Calculated properties

Compound; Space group; Functional; Magnetic moment [μB per atom]
Ba3Br2O4Pd2; No. 139; r2SCAN+rVV10; 0.0